[r2SCAN on r2SCAN+rVV10 geometries] hydroxylated monoclinic ZrO2(-111) surface (4.5 bridging OH/nm²), reacted MeSO3H (split into CH3O3S (on Zr) and H (on O)), surface coverage 0.75 nm⁻² (remark: other products may be lower): vacuum-level shift upon adsorption (vs. the adsorbate-free surface) = -0.38 eV
[r2SCAN on r2SCAN+rVV10 geometries] Si(100)-(2×1), with one H on each dimer atom, intact adsorbed BH3, coverage 0.85 per nm²: vacuum-level shift upon adsorption (vs. the adsorbate-free surface) = 0.26 eV
[r2SCAN on r2SCAN+rVV10 geometries] OH-terminated α-cristobalite SiO2(101) bearing 4.9 single Si–OH groups per square nanometer, adsorbed product of the step O-H* + SiHCl3 → O-SiHCl2* + HCl, surface coverage 0.61 nm⁻² (remark: the product may have lower forms): vacuum-level shift upon adsorption (vs. the adsorbate-free surface) = -0.25 eV
[r2SCAN on r2SCAN+rVV10 geometries] bare monoclinic HfO2(-111), intact adsorbed SiCl4, coverage 0.76 per nm² (remark: at best metastable, as a reacted form is lower): vacuum-level shift upon adsorption (vs. the adsorbate-free surface) = 0.83 eV
[r2SCAN on r2SCAN+rVV10 geometries] hydroxylated wurtzite ZnO(0001), with 5.6 bridging OH per nm², adsorbed product of the step O-H* + GaEt3 → O-GaEt2* + C2H6, coverage 0.92 per nm² (remark: the slab has an unscreened polarization field; the product may have lower forms): vacuum-level shift upon adsorption (vs. the adsorbate-free surface) = 1.05 eV
[r2SCAN on r2SCAN+rVV10 geometries] bare MgO(100), intact adsorbed WF6, coverage 0.71 per nm² (remark: a bond of the surface opens): vacuum-level shift upon adsorption (vs. the adsorbate-free surface) = 0.97 eV
[r2SCAN on r2SCAN+rVV10 geometries] F-terminated amorphous Al2O3 (7.2 F nm⁻²), intact adsorbed MeOH, surface coverage 0.90 nm⁻² (remark: one small patch, and a learned potential made the glass; the surface is metastable, as it has a lower form): vacuum-level shift upon adsorption (vs. the adsorbate-free surface) = -0.97 eV
[r2SCAN on r2SCAN+rVV10 geometries] a-InGaZnO4 (6.9 OH/nm²), reacted SiHCl3 (split into Cl2HSi (on O) and Cl (on Ga)), surface coverage 0.86 nm⁻² (remark: one small patch, and a learned potential made the glass; the surface is metastable, as it has a lower form; other products may be lower): vacuum-level shift upon adsorption (vs. the adsorbate-free surface) = 0.23 eV
[r2SCAN on r2SCAN+rVV10 geometries] bare anatase TiO2(101), intact adsorbed MoO2Cl2, coverage 0.86 per nm² (remark: partly dissociated, with a bond stretched by over 18%): vacuum-level shift upon adsorption (vs. the adsorbate-free surface) = 0.52 eV
[r2SCAN on r2SCAN+rVV10 geometries] clean AlN(10-10) surface, reacted SiMe2(NMe2)2 (split into C4H12NSi (on Al and N) and C2H6N (on Al)), surface coverage 1.08 nm⁻² (remark: other products may be lower): vacuum-level shift upon adsorption (vs. the adsorbate-free surface) = -0.80 eV
[r2SCAN on r2SCAN+rVV10 geometries] β-Si3N4(0001) with 6.0 NH2 and 6.0 NH per nm², intact adsorbed Hf(OiPr)4, coverage 0.67 per nm²: vacuum-level shift upon adsorption (vs. the adsorbate-free surface) = 0.23 eV
[r2SCAN on r2SCAN+rVV10 geometries] clean GaAs(110) surface, reacted HCl (split into Cl (on Ga) and H (on As)), surface coverage 0.74 nm⁻² (remark: other products may be lower): vacuum-level shift upon adsorption (vs. the adsorbate-free surface) = 0.27 eV
[r2SCAN on r2SCAN+rVV10 geometries] hydrogen-passivated Si0.5Ge0.5(100)-2×1 surface (one H on each dimer atom), reacted acetone (turned into C3H7O (with H from the slab, on Si)), surface coverage 0.82 nm⁻² (remark: one random arrangement of the alloy; other products may be lower): vacuum-level shift upon adsorption (vs. the adsorbate-free surface) = -0.12 eV
[r2SCAN on r2SCAN+rVV10 geometries] hydroxylated rutile SnO2(110), with 4.7 terminal OH and 4.7 bridging OH per nm², adsorbed product of the step O-H* + HfCl4 → O-HfCl3* + HCl, surface coverage 0.78 nm⁻² (remark: the product may have lower forms): vacuum-level shift upon adsorption (vs. the adsorbate-free surface) = 0.82 eV